DFT results

CoFeB2(100) in Pmn21, 7.5 Å film | GGA-PBEsol | density of states within about 0.2 eV of the Fermi level 0.606 states/eV per atom | spin polarisation near the Fermi level -62.48 % | largest spin moment on one atom 1.940 μB
Bi2HfSrSb4 in P4/mmm | GGA-PBEsol | density of states within about 0.4 eV of the Fermi level 0.611 states/eV per atom
WNbS4 in Cm, free-standing 2D crystal, 2 layers | GGA-PBE | work function 5.98 eV
HfSiC2 in P63mc | GGA-PBE | calculated band gap 1.06 eV
ordered W0.5Mo0.5S0.5Te1.5 in P3m1, neutral Te self-interstitial (Te_i), 24-atom cell, from the pure elements | LDA (remark: doubtful: it includes the strain energy of another functional's geometry) | formation energy 3.10 eV
ordered Ge0.5SiSn0.5C(11-20) in P3m1, 5.2 Å film | GGA-PBEsol | surface energy 0.99 J/m²
YLu(10-10) in R-3m, 5.0 Å film | GGA-PBEsol | work function 3.24 eV
rhombohedral BN, free-standing 2D crystal, 1 layer | vdW-DF2 | ionization potential 6.05 eV
In3GaAlP5 in R3m, Pb substituting for In (site 3 of 3), 11.1% Pb | GGA-PBE (remark: doubtful) | net spin moment of the cell 0.001 μB | largest spin moment on one atom 0.000 μB
AlZnIr4B4 in C2/m | GGA-PBEsol | density of states within about 0.4 eV of the Fermi level 0.229 states/eV per atom
ZnS in R3m, Br substitutional on S (Br_S), under -1% of biaxial strain in the (111) plane, 1 in 16 | MACE-MPA-0 (machine-learned potential) | substitution energy 0.48 eV
NiPtK4H4 in P4/mmm, neutral K self-interstitial (K_i), 30-atom cell, from the pure elements | MACE-MPA-0 (machine-learned potential) | formation energy 1.28 eV
vulcanite (CuTe), free-standing 2D crystal, 1 layer | PBE+D3(BJ) | mean distance to the nearest neighbour 2.591 Å | height between the outermost atoms 3.897 Å | lattice constant a 3.181 Å | lattice constant b 3.954 Å
Al4CuPt(101) in P4/mmm, 6.7 Å film | GGA-PBEsol | mean distance to the nearest neighbour 2.455 Å | distance between the film's outermost nuclei 4.833 Å | shortest distance between two atoms 2.438 Å
Mo3WTa in Cm | EAM (force field) | lowest optical phonon at the zone centre (negative if imaginary) 105.7 cm⁻¹
ordered HgSe0.5Te0.5(11-20) in R3m, 9.0 Å film | GGA-PBEsol | surface energy 0.16 J/m²